Relaxed structures from a DFT study of Cr on Ga's site at the Ga core of the Lomer edge dislocation in GaAs (F-43m)

They can include metastable forms and reference structures, such as a clean host or a free molecule. Learned potentials proposed many of the starting structures, and made any amorphous part.

The defect in the dipole's cell (As280CrGa279, net moment 3 μB), relaxed in r2SCAN:
560
Lattice="19.9079 -20.1493 -2.0116 19.9108 20.1493 1.9971 0 0 16.0337" pbc="T T T"
Ga 19.953 -18.008 -0.008
As 22.043 -16.566 -0.009
As 18.074 -16.519 -0.01
Ga 20.439 -12.254 -0.009
Ga 24.432 -12.283 -0.008
Ga 16.55 -12.154 -0.012
Ga 12.631 -11.98 -0.006
As 26.512 -10.883 -0.009
As 18.531 -10.758 -0.008
As 22.452 -10.814 -0.009
As 10.616 -10.673 -0.005
As 14.643 -10.686 -0.009
Ga 8.627 -6.668 -0.005
Ga 12.596 -6.676 -0.005
Ga 16.496 -6.566 -0.006
Ga 20.365 -6.477 -0.008
Ga 24.375 -6.469 -0.01
Ga 28.466 -6.378 -0.01
Ga 32.577 -6.38 -0.011
As 10.613 -5.361 -0.004
As 6.722 -5.212 -0.009
As 14.502 -5.225 -0.004
As 18.353 -5.038 -0.007
As 22.316 -5.028 -0.008
As 26.354 -4.976 -0.01
As 34.686 -4.98 -0.011
As 30.522 -4.855 -0.011
Ga 9.396 -1.235 -0.005
Ga 11.831 -1.237 -0.004
Ga 5.545 -0.814 -0.009
Ga 15.677 -0.822 -0.006
Ga 1.532 -0.748 -0.034
Ga 19.691 -0.743 -0.007
Ga 23.727 -0.699 -0.009
Ga 37.318 -0.708 -0.019
Ga 27.819 -0.621 -0.01
Ga 33.23 -0.623 -0.013
As 19.552 -19.407 1.997
Ga 18.293 -15.101 1.997
Ga 22.259 -15.144 1.996
As 20.328 -13.677 1.996
As 24.346 -13.738 1.995
As 16.478 -13.524 1.998
Ga 18.528 -9.364 1.998
Ga 22.452 -9.369 1.995
Ga 26.499 -9.392 1.994
Ga 30.526 -9.399 1.994
Ga 10.613 -9.329 1.999
Ga 14.63 -9.341 1.998
As 8.604 -8.011 1.999
As 12.627 -8.021 1.999
As 16.577 -7.936 1.998
As 20.468 -7.902 1.996
As 24.462 -7.93 1.995
As 28.511 -7.875 1.994
Ga 10.614 -4.028 2
Ga 6.842 -3.857 1.999
Ga 14.385 -3.863 1.999
Ga 18.159 -3.626 1.997
Ga 22.129 -3.597 1.996
Ga 26.219 -3.52 1.994
Ga 34.827 -3.523 1.992
Ga 30.524 -3.362 1.993
As 8.79 -2.51 2
As 12.438 -2.512 2
As 5.119 -2.207 1.999
As 16.11 -2.214 1.998
As 20.048 -2.149 1.997
As 24.057 -2.118 1.995
As 36.989 -2.12 1.99
As 28.222 -2.024 1.994
As 32.826 -2.025 1.992
Ga 8.181 1.91 2
Ga 13.049 1.91 1.998
Ga 4.051 2.095 1.996
Ga 17.18 2.098 1.997
Ga 21.192 2.145 1.996
Ga 25.13 2.206 1.996
Ga 35.922 2.201 1.989
Ga 28.793 2.682 1.994
Ga 32.259 2.682 1.993
As 10.617 3.107 2.001
As 6.24 3.47 2
As 14.993 3.466 1.999
As 19.098 3.583 1.997
As 23.069 3.637 1.997
As 26.77 3.933 1.994
As 34.283 3.93 1.992
As 30.526 4.279 1.994
Ga 8.606 7.725 2.006
Ga 12.634 7.718 2.002
Ga 16.711 7.864 1.999
Ga 20.704 7.899 1.997
Ga 24.597 8.008 1.995
Ga 28.51 8.173 1.994
As 10.62 9.247 2.003
As 14.63 9.262 2.001
As 18.689 9.335 1.999
As 22.61 9.397 1.996
As 26.502 9.474 1.995
Ga 24.635 13.604 1.983
Ga 16.75 13.667 2.004
Ga 20.769 13.675 1.995
As 18.805 15.102 2.01
As 22.772 15.135 1.983
Ga 19.954 -18.008 4.002
As 22.044 -16.566 4.001
As 18.074 -16.519 4.003
Ga 20.439 -12.254 4.001
Ga 24.432 -12.283 3.999
Ga 16.55 -12.153 4.008
Ga 12.63 -11.978 4.005
As 26.512 -10.883 3.997
As 18.531 -10.758 4.003
As 22.452 -10.814 3.999
As 10.614 -10.671 4.005
As 14.642 -10.686 4.006
Ga 8.631 -6.671 4.005
Ga 12.598 -6.677 4.002
Ga 16.496 -6.565 4.002
Ga 20.366 -6.477 4
Ga 24.376 -6.469 3.999
Ga 28.467 -6.378 3.997
Ga 32.581 -6.379 3.997
As 10.616 -5.362 4.004
As 6.726 -5.218 4.005
As 14.503 -5.225 4.003
As 18.354 -5.039 4.001
As 22.316 -5.028 4
As 26.355 -4.975 3.998
As 34.692 -4.977 3.996
As 30.524 -4.855 3.997
Ga 9.397 -1.236 4.004
Ga 11.832 -1.237 4.005
Ga 5.551 -0.82 4.007
Ga 15.677 -0.822 4.002
Ga 1.541 -0.738 4.008
Ga 19.691 -0.743 4.001
Ga 23.727 -0.699 4
Ga 37.321 -0.702 3.995
Ga 27.818 -0.621 3.998
Ga 33.231 -0.622 3.996
As 7.748 0.531 4.006
As 13.481 0.529 4.003
As 3.676 0.698 4.008
As 17.554 0.694 4.001
As 21.586 0.744 4
As 25.622 0.817 4
As 35.428 0.815 3.995
As 29.282 1.343 3.998
As 31.769 1.343 3.997
Ga 10.616 4.633 4.005
Ga 6.402 4.909 4.006
Ga 14.831 4.908 4.003
Ga 18.886 5.007 4.002
Ga 22.852 5.053 4.001
Ga 26.68 5.307 3.999
Ga 34.372 5.303 3.996
Ga 30.525 5.58 3.998
As 8.582 6.215 4.005
As 12.651 6.211 4.004
As 16.796 6.41 4.003
As 20.815 6.476 4.002
As 24.666 6.632 4
As 28.515 6.841 4
As 32.536 6.837 3.997
Ga 14.639 10.751 4.006
Ga 18.688 10.782 4.002
Ga 22.613 10.792 3.999
Ga 26.51 10.826 3.996
As 16.673 12.213 4.007
As 24.557 12.231 3.992
As 12.63 12.274 4.005
As 20.672 12.251 4
Ga 22.981 16.531 3.999
Ga 19.009 16.551 4
As 21.092 18.004 3.99
As 19.55 -19.409 6.007
Ga 18.305 -15.119 6.018
Ga 22.262 -15.141 6.005
As 20.33 -13.677 6.007
As 24.351 -13.736 6.002
As 16.488 -13.536 6.014
Ga 18.529 -9.363 6.007
Ga 22.453 -9.368 6.004
Ga 26.5 -9.393 6.002
Ga 30.525 -9.401 6
Ga 10.612 -9.328 6.01
Ga 14.627 -9.336 6.008
As 8.603 -8.011 6.011
As 12.624 -8.017 6.008
As 16.577 -7.935 6.007
As 20.469 -7.901 6.005
As 24.463 -7.93 6.003
As 28.511 -7.875 6.001
Ga 10.615 -4.029 6.008
Ga 6.842 -3.857 6.011
Ga 14.385 -3.863 6.008
Ga 18.159 -3.626 6.005
Ga 22.129 -3.597 6.004
Ga 26.219 -3.52 6.002
Ga 34.827 -3.523 6.001
Ga 30.524 -3.362 6.002
As 8.791 -2.51 6.008
As 12.439 -2.512 6.009
As 5.119 -2.207 6.015
As 16.11 -2.214 6.006
As 20.048 -2.149 6.005
As 24.057 -2.118 6.004
As 36.989 -2.121 6
As 28.222 -2.024 6.002
As 32.826 -2.025 6
Ga 8.181 1.91 6.012
Ga 13.049 1.91 6.007
Ga 4.051 2.094 6.02
Ga 17.18 2.097 6.005
Ga 21.192 2.145 6.005
Ga 25.13 2.205 6.004
Ga 35.923 2.201 6
Ga 28.793 2.682 6.002
Ga 32.259 2.681 6.001
As 10.617 3.107 6.008
As 6.241 3.47 6.012
As 14.993 3.466 6.007
As 19.098 3.583 6.006
As 23.069 3.636 6.005
As 26.77 3.933 6.003
As 34.283 3.93 6.001
As 30.526 4.278 6.002
Ga 8.605 7.725 6.005
Ga 12.633 7.716 6.007
Ga 16.712 7.864 6.006
Ga 20.705 7.901 6.005
Ga 24.598 8.01 6.004
Ga 28.507 8.178 6.003
As 10.62 9.246 6.006
As 14.629 9.26 6.007
As 18.69 9.337 6.006
As 22.612 9.399 6.004
As 26.498 9.482 6.004
Ga 24.643 13.592 6.003
Ga 16.763 13.679 6.007
Ga 20.773 13.675 6.005
As 18.823 15.122 6.006
As 22.783 15.117 6.005
Ga 19.992 -18.042 8.027
As 22.064 -16.567 8.007
As 18.1 -16.549 8.028
Ga 20.441 -12.252 8.01
Ga 24.434 -12.283 8.007
Ga 16.549 -12.148 8.012
Ga 12.631 -11.978 8.012
As 26.513 -10.882 8.006
As 18.533 -10.757 8.011
As 22.454 -10.814 8.008
As 10.615 -10.672 8.013
As 14.641 -10.683 8.012
Ga 8.627 -6.668 8.016
Ga 12.596 -6.674 8.012
Ga 16.496 -6.565 8.011
Ga 20.366 -6.477 8.009
Ga 24.376 -6.47 8.007
Ga 28.466 -6.378 8.006
Ga 32.577 -6.381 8.004
As 10.612 -5.36 8.014
As 6.722 -5.212 8.019
As 14.502 -5.225 8.011
As 18.353 -5.038 8.01
As 22.317 -5.028 8.008
As 26.354 -4.976 8.006
As 34.685 -4.981 8.003
As 30.522 -4.855 8.006
Ga 9.396 -1.235 8.013
Ga 11.831 -1.238 8.014
Ga 5.545 -0.814 8.022
Ga 15.677 -0.822 8.01
Ga 1.533 -0.748 8.05
Ga 19.691 -0.743 8.009
Ga 23.727 -0.699 8.008
Ga 37.318 -0.708 8.008
Ga 27.819 -0.621 8.006
Ga 33.23 -0.623 8.005
As 7.749 0.533 8.017
As 13.481 0.529 8.011
As 3.677 0.709 8.04
As 17.555 0.694 8.009
As 21.586 0.744 8.009
As 25.623 0.816 8.008
As 35.428 0.813 8.005
As 29.283 1.343 8.006
As 31.77 1.343 8.005
Ga 10.623 4.636 8.009
Ga 6.421 4.929 8.003
Ga 14.834 4.909 8.011
Ga 18.887 5.007 8.009
Ga 22.853 5.053 8.009
Ga 26.682 5.306 8.007
Ga 34.375 5.301 8.007
Ga 30.527 5.579 8.005
As 8.595 6.226 8.007
As 12.655 6.213 8.011
As 16.797 6.411 8.01
As 20.816 6.476 8.009
As 24.667 6.631 8.007
As 28.516 6.84 8.006
As 32.539 6.835 8.006
Ga 14.638 10.75 8.009
Ga 18.688 10.782 8.011
Ga 22.613 10.792 8.009
Ga 26.509 10.826 8.011
As 16.673 12.213 8.007
As 24.557 12.231 8.015
As 12.629 12.273 8.011
As 20.671 12.251 8.01
Ga 22.981 16.531 8.011
Ga 19.009 16.551 8.013
As 21.092 18.003 8.02
As 19.627 -19.524 10.014
Ga 18.3 -15.106 10.014
Ga 22.264 -15.144 10.013
As 20.333 -13.676 10.013
As 24.352 -13.736 10.012
As 16.483 -13.529 10.015
Ga 18.529 -9.362 10.014
Ga 22.454 -9.368 10.012
Ga 26.5 -9.393 10.011
Ga 30.525 -9.401 10.01
Ga 10.614 -9.329 10.017
Ga 14.627 -9.335 10.015
As 8.604 -8.013 10.018
As 12.624 -8.017 10.017
As 16.577 -7.934 10.015
As 20.47 -7.901 10.013
As 24.463 -7.93 10.011
As 28.51 -7.875 10.01
Ga 10.608 -4.026 10.018
Ga 14.384 -3.864 10.015
Ga 6.828 -3.848 10.024
Ga 18.158 -3.625 10.014
Ga 22.129 -3.597 10.012
Ga 26.218 -3.52 10.011
Ga 34.815 -3.527 10.008
Ga 30.52 -3.362 10.01
As 8.784 -2.506 10.019
As 12.437 -2.515 10.017
As 5.104 -2.194 10.035
As 16.108 -2.214 10.014
As 20.047 -2.149 10.014
As 24.057 -2.118 10.012
As 36.972 -2.135 10.006
As 28.22 -2.024 10.011
As 32.819 -2.026 10.009
Ga 8.204 1.919 10.016
Ga 13.054 1.911 10.015
Ga 4.123 2.15 10.022
Ga 17.182 2.097 10.014
Ga 21.194 2.145 10.013
Ga 25.132 2.206 10.012
Ga 35.931 2.195 10.012
Ga 28.797 2.682 10.011
Ga 32.265 2.681 10.009
As 10.628 3.113 10.015
As 6.287 3.503 10.007
As 14.996 3.467 10.015
As 19.1 3.583 10.014
As 23.071 3.637 10.013
As 26.773 3.932 10.011
As 34.292 3.926 10.01
As 30.531 4.278 10.009
Ga 8.607 7.726 10.015
Ga 12.635 7.717 10.015
Ga 16.711 7.864 10.014
Ga 20.704 7.899 10.013
Ga 24.597 8.009 10.012
Ga 28.51 8.174 10.011
As 10.621 9.247 10.016
As 14.63 9.262 10.014
As 18.689 9.335 10.014
As 22.611 9.397 10.012
As 26.502 9.474 10.012
Ga 24.635 13.604 10.024
Ga 16.75 13.667 10.011
Ga 20.769 13.675 10.016
As 18.805 15.102 10.002
As 22.772 15.135 10.027
Ga 19.992 -18.043 12.001
As 22.064 -16.567 12.018
As 18.1 -16.549 11.999
Ga 20.441 -12.252 12.016
Ga 24.435 -12.283 12.016
Ga 16.549 -12.148 12.018
Ga 12.631 -11.979 12.02
As 26.513 -10.882 12.016
As 18.533 -10.757 12.018
As 22.454 -10.814 12.016
As 10.615 -10.673 12.021
As 14.641 -10.683 12.019
Ga 8.627 -6.67 12.022
Ga 12.595 -6.674 12.02
Ga 16.496 -6.565 12.019
Ga 20.366 -6.477 12.017
Ga 24.375 -6.47 12.016
Ga 28.465 -6.378 12.015
Ga 32.576 -6.381 12.014
As 10.612 -5.36 12.021
As 6.721 -5.218 12.022
As 14.502 -5.224 12.02
As 18.353 -5.038 12.018
As 22.316 -5.028 12.017
As 26.354 -4.976 12.015
As 34.683 -4.982 12.013
As 30.52 -4.856 12.014
Ga 9.405 -1.234 12.021
Ga 11.838 -1.24 12.022
Cr 1.697 -0.761 12.025
Ga 5.554 -0.766 12.023
Ga 15.678 -0.822 12.019
Ga 19.692 -0.743 12.018
Ga 23.728 -0.699 12.016
Ga 37.334 -0.725 12.012
Ga 27.82 -0.621 12.015
Ga 33.234 -0.626 12.013
As 7.775 0.544 12.023
As 13.483 0.53 12.02
As 17.556 0.694 12.018
As 21.587 0.744 12.017
As 3.725 0.806 12.024
As 25.624 0.817 12.017
As 35.442 0.802 12.011
As 29.287 1.342 12.014
As 31.774 1.343 12.014
Ga 10.624 4.637 12.021
Ga 6.423 4.93 12.023
Ga 14.835 4.909 12.02
Ga 18.887 5.007 12.018
Ga 22.853 5.053 12.017
Ga 26.681 5.306 12.015
Ga 34.375 5.302 12.013
Ga 30.528 5.578 12.014
As 8.597 6.228 12.022
As 12.657 6.215 12.021
As 16.798 6.411 12.019
As 20.815 6.476 12.018
As 24.667 6.631 12.016
As 28.517 6.838 12.015
As 32.539 6.836 12.013
Ga 14.637 10.75 12.019
Ga 18.685 10.78 12.018
Ga 22.61 10.79 12.017
Ga 26.513 10.82 12.016
As 16.67 12.211 12.018
As 20.667 12.248 12.018
As 24.56 12.221 12.017
As 12.628 12.272 12.02
Ga 18.975 16.516 12.007
Ga 22.943 16.561 12.04
As 20.996 17.997 12.072
As 19.55 -19.409 14.021
Ga 18.305 -15.12 14.009
Ga 22.262 -15.141 14.02
As 20.33 -13.677 14.019
As 24.351 -13.735 14.022
As 16.488 -13.536 14.016
Ga 18.529 -9.363 14.022
Ga 22.453 -9.368 14.02
Ga 26.499 -9.393 14.02
Ga 30.524 -9.401 14.02
Ga 10.614 -9.329 14.025
Ga 14.627 -9.336 14.023
As 8.604 -8.013 14.026
As 12.624 -8.017 14.024
As 16.577 -7.934 14.023
As 20.469 -7.901 14.021
As 24.462 -7.93 14.02
As 28.51 -7.875 14.019
Ga 10.607 -4.027 14.026
Ga 14.384 -3.864 14.025
Ga 6.827 -3.848 14.02
Ga 18.158 -3.625 14.022
Ga 22.128 -3.597 14.021
Ga 26.218 -3.52 14.019
Ga 34.815 -3.527 14.018
Ga 30.52 -3.361 14.018
As 8.784 -2.506 14.024
As 12.436 -2.515 14.027
As 5.103 -2.194 14.012
As 16.108 -2.214 14.023
As 20.047 -2.149 14.022
As 24.057 -2.118 14.021
As 36.972 -2.135 14.018
As 28.22 -2.024 14.019
As 32.819 -2.026 14.018
Ga 8.204 1.92 14.03
Ga 13.054 1.911 14.024
Ga 4.122 2.149 14.028
Ga 17.182 2.098 14.022
Ga 21.194 2.145 14.021
Ga 25.132 2.206 14.021
Ga 35.931 2.194 14.01
Ga 28.797 2.681 14.018
Ga 32.265 2.68 14.018
As 10.628 3.113 14.027
As 6.286 3.503 14.039
As 14.996 3.467 14.024
As 19.1 3.583 14.022
As 23.07 3.637 14.022
As 26.773 3.932 14.019
As 34.292 3.926 14.016
As 30.531 4.278 14.018
Ga 8.607 7.726 14.028
Ga 12.635 7.718 14.026
Ga 16.711 7.864 14.024
Ga 20.703 7.899 14.022
Ga 24.597 8.009 14.02
Ga 28.51 8.173 14.019
As 10.621 9.247 14.027
As 14.63 9.262 14.025
As 18.688 9.335 14.023
As 22.61 9.396 14.021
As 26.502 9.474 14.02
Ga 24.638 13.592 14.02
Ga 16.75 13.666 14.024
Ga 20.763 13.672 14.022
As 18.799 15.102 14.023
As 22.775 15.112 14.022
As 7.749 0.533 16.028
As 13.481 0.529 16.028
As 3.676 0.709 16.01
As 17.555 0.694 16.026
As 21.586 0.744 16.026
As 25.623 0.817 16.026
As 35.428 0.813 16.018
As 29.283 1.344 16.023
As 31.77 1.344 16.023
Ga 10.623 4.637 16.033
Ga 6.422 4.929 16.043
Ga 14.834 4.909 16.029
Ga 18.886 5.007 16.027
Ga 22.853 5.053 16.026
Ga 26.682 5.306 16.023
Ga 34.376 5.301 16.019
Ga 30.528 5.578 16.022
As 8.595 6.227 16.037
As 12.655 6.214 16.03
As 16.797 6.411 16.028
As 20.815 6.476 16.026
As 24.666 6.631 16.024
As 28.517 6.838 16.023
As 32.539 6.835 16.021
Ga 14.637 10.75 16.03
Ga 18.685 10.78 16.028
Ga 22.61 10.79 16.025
Ga 26.513 10.82 16.025
As 16.67 12.211 16.03
As 20.667 12.248 16.026
As 24.56 12.221 16.023
As 12.628 12.272 16.03
Ga 18.974 16.516 16.039
Ga 22.941 16.561 16.004
As 20.994 17.998 15.972
